Computed values

At the r2SCAN ΔSCF on r2SCAN+rVV10 geometries level, a surface Hf atom (bonded to 6 O, and to N of the adsorbate; 1.2 Å below the adsorbate-free surface's top heavy atom) beside reacted SiH2(NHtBu)2 (split into C4H12NSi (on Hf and O) and C4H10N (on Hf)) on bare monoclinic HfO2(-111) (coverage 0.76 per nm²) (remark: its lab check passed, but had no case like this; other products may be lower; less sure for a transition metal in a compound) shows a core-level Hf 4f7/2 binding-energy shift (relative to the substrate's own line) of -0.44 eV, an initial-state part of the Hf 4f7/2 shift (relative to the substrate's own line) of -0.44 eV and a final-state (screening) part of the Hf 4f7/2 shift (relative to the substrate's own line) of 0.00 eV.